At the rev-vdW-DF2//r2SCAN+rVV10 level, butanethiol adsorbed on Si(100)-(2×1) surface with one NH2 and one H per dimer and all NH2 groups aligned on one side of the row (simulation cell cross-section 1.18 nm²) (remark: not checked against measurements) shows an E_ads of the molecule (negative = bound) of -0.53 eV.

At the B2GP-PLYP-D3(BJ)//ωB97X-D3(BJ) level, the reaction BH2(NCO)(g) + e⁻ → BH2⁺(g) + NCO(g) + 2e⁻ (remark: not checked against measurements) shows a thermochemical reaction threshold ΔE(0 K) of 14.16 eV.

According to r2SCAN on r2SCAN+rVV10 geometries, an N atom (bonded to 2 C and Hf, and to Hf of the surface; N-C 1.47 to 1.48 Å, N-Hf 2.30 Å, N-surface Hf 2.45 Å) of intact adsorbed Hf(NMe2)4 on fluorinated m-HfO2(-111) slab with 18.3 F atoms per nm² of surface (θ = 0.76 nm⁻²) (remark: the surface is metastable, as it has a lower form; a bond of the surface opens) has a ground-state q_Bader(N) of -1.27 e, a Bader charge of N with the core hole (hole charge included) of -1.20 e and a Bader electrons gained by the adsorbate upon core-hole creation (overestimates the charge transfer) of 0.21.

According to DD-PBE0 on r2SCAN geometries, an additional copper atom in the amorphous CaMgSi2O6 matrix (E_F = E_g/2 above the VBM) (remark: not checked against measurements; a learned potential made the glass) has a charge state with the lowest formation energy of 1 e.

According to PBEsol + non-self-consistent spin-orbit coupling on rescaled r2SCAN geometries, a free-standing 0.37 nm thick (10-10) film of NbSi2 [P6222] (5 atomic layers, both faces Si-terminated and cut 0.66 Å above the next Si layer) has a density of states at the Fermi level of 0.450 states/(eV atom).

According to RPBE//rev-vdW-DF2, MoO(OH)Cl2* decomposition to MoO(OH)Cl* + Cl* over Mo/N-terminated β-Mo2N(001) has an activation energy from the adsorbed reactant of 0.56 eV.

At the DLPNO-CCSD(T)/CBS//B3LYP-D4 plus ωB97M-V/SMD solvation level, the aqueous cleavage of the Si-Si bond of Si(BH3⁻)(SiH3)(OH)-SiH3 (a cluster model of silicon with boron) by HF (explicit solvation by 3 further H2O, 1 mol dm⁻³ etchant, associative mechanism as an alternative to the lowest route found) (remark: this method missed its lab check) shows a maximum Gibbs energy rise from the reactants or any minimum to a later transition state at 25 °C of 118.6 kJ/mol.

According to HSE06 on r2SCAN+rVV10 geometries, a free-standing (0001) film of 4 cation layers cut from layered hexagonal (P63/mmc) ZnO (Miller indices referred to a 3.4 × 3.4 × 4.4 Å cell, clean surface) (remark: this method missed its lab check; the k-mesh can miss a band edge) has a bulk-referenced ionization potential (average of the two surfaces) of 6.39 eV.

According to ωB97M-V//ωB97X-D3(BJ), gaseous SiH(OSiMe3) (name: hydrido(trimethylsiloxo)silicon) (remark: not checked against measurements) has an adiabatic ionization energy of 7.97 eV.

According to r²SCAN, the intrinsic stacking fault on (111) in InP [F-43m] (under 2% tensile biaxial strain in the plane) (remark: not checked against measurements) has a fault energy per unit area of 27.2 mJ/m².

According to r2SCAN-D4//ωB97X-D3(BJ), the appearance of Cl⁺ from gaseous ZrCl2Br2 under electron impact (co-products: ZrClBr2 + 2 e⁻) (remark: not checked against measurements) has a thermochemical reaction threshold ΔE(0 K) of 17.96 eV.

At the scalar-relativistic Hartree-Fock level, a neutral Ni atom interacting with a neutral Se atom in vacuum (lowest state found, E(AB) − E(A) − E(B)) (remark: not checked against measurements) shows a pair potential V(r) at r = 2 Å of 0.301 eV.

At the r2SCAN+rVV10 level, the reaction Mg(C5H5)2(g) → MgC5H5* + C5H5* (dissociative adsorption; MgC5H5 goes to the P atom and C5H5 to the Ga atom) at two bonded surface atoms (bare Ga and bare P) on clean GaP(110) (1.25 nm² cell) shows a zero-point vibrational contribution to ΔE_ads in the pre-reaction state of 0.00 eV and a change in zero-point energy from the separated reactants to the product of -0.01 eV.

At the r2SCAN+rVV10 level, Ga-substituted wurtzite Al0.75Sc0.25N (16.7% cation-site substitution) ((0001) film, biaxial strain ε = -2%, one Al28Sc12Ga8N48 quasirandom cell, no domain walls) (remark: this method missed its lab check) shows a d33,eff of a clamped film along the film normal of 4.69 pm/V.

According to HSE06-D3(BJ)//r2SCAN+rVV10, the reaction GeH4(g) + Cl* → GeH3* + HCl(g) (exchange with a surface group; the two bonds swap partners) at a surface Ge atom next to Si on Si(001) surface with a 2×1 surface unit cell and Cl termination (periodic surface cell, 2.36 nm²) (remark: not checked against measurements; includes a rearrangement after desorption) has a desorption energy of the gaseous product of -0.13 eV.

At the HSE06 on r2SCAN geometries level, an O atom (bonded to 2 Ga and 1 Zn at 1.84 to 2.04 Å) in a-InGaZnO4 at a low density of 4.75 g/cm³ (non-defective cell, melt-quench realization 2) (remark: such values missed their lab check; a learned potential made the glass) shows a ¹⁷O quadrupolar coupling constant C_Q of 5.49 MHz.